DFT results

- InGaAlSb3 in P3m1: DFT-PBEsol cell length a 8.877 angstrom, c 10.85 angstrom